First-principles data

Q: What does HSE06 (relaxed in HSE06) give for fluorine interstitial in melt-quenched amorphous InGaZnO4 (3 K/ps) (Fermi level at the conduction band minimum, against ½F2) (remark: a learned potential made the glass; not checked against measurements)?
A: The root-mean-square deviation of the formation energy from its site average, charge -1 is 0.21 eV.